r2SCAN gives Ge3Si (Pmma) an enthalpy of formation of 0.01 eV/atom. r2SCAN+rVV10 predicts that the (211) surface of LiSrCuGeSe4 (I-4) has a surface formation energy of 0.56 J m⁻². r2SCAN+rVV10 predicts that Cu3CdSbS5 (P63/mmc) has a magnetization M of 0.00 μ_B/atom. r2SCAN+rVV10 gives Zn3ZrS5 (P3m1) a density of 4.03 g/cm^3, an E_compound − E_competing phases of 21 meV atom⁻¹, a cohesive energy per atom of 4.16 eV/atom and a D(EF) of 0.06 per eV per atom. r2SCAN gives the NiPd2Zn (101) surface (Fm-3m) a surface formation energy of 1.77 J m⁻². r2SCAN gives the YNi2 (10-10) surface (P63/mmc) (without spin polarization) a workfunction of 3.07 eV. r2SCAN gives BaCdInBi2 (R-3m) an enthalpy of formation of -0.55 eV/atom. r2SCAN+rVV10 gives Ca2SnGe5Se8 (Cmmm) an E_compound − E_competing phases of 82 meV atom⁻¹ and a D(EF) of 0.01 per eV per atom. r2SCAN+rVV10 predicts that the (11-22) surface of NaHgAs (P-62m) has a surface formation energy of 0.48 J m⁻². r2SCAN gives ThScAu2InSn (P3m1) a shear modulus of 44 GPa and a Young's modulus of 113 GPa. r2SCAN+rVV10 gives AlTiS3 (P63/mmc) (remark: the magnetic order is undecided) a magnetization M of 0.00 μ_B/atom. GW (G0W0 from HSE06) gives TlMgGaF6 (Imma) a theoretical band gap of 9.54 eV. r2SCAN+rVV10 predicts that RuWO4 (P2/c) has a density of 8.99 g/cm^3, a cohesive energy per atom of 6.15 eV/atom and a D(EF) of 0.175 per eV per atom. r2SCAN predicts that CsLiFe2Se4 (Pma2) has a V/N of 30.4 Å3/atom. r2SCAN+rVV10 predicts that NbSe (P21/m) has a V/N of 20.9 Å3/atom. HSE06 predicts that MgSi7As2 (I-4m2) has a theoretical minimum direct band gap of 0.70 eV and a theoretical energy gap including spin-orbit interaction of 0.68 eV.